Q: What does BEEF-vdW on rev-vdW-DF2 geometries give for an ordered monolayer of the phosphonic acid C8H19O3P (R-PO(OH)2 → RPO3* + H2, R = octyl) on bare (110)-oriented NiAl surface (4.33 molecules per nm², 1 per cell) (remark: this kind of calculation missed its lab check; such changes were mostly too negative)?
A: The work function shift ΔΦ on coating is -1.94 eV.

Q: What does BEEF-vdW on rev-vdW-DF2 geometries give for an ordered monolayer of the carboxylic acid C7H6O2 (R-COOH → RCOO* + H*, R = phenyl, H* on a surface anion) on bare α-Al2O3(1-102) (4.11 molecules per nm², 2 per cell) (remark: this kind of calculation missed its lab check; such changes were mostly too negative)?
A: The WF shift vs. uncoated substrate (flat-band vacuum-level step) is -1.92 eV.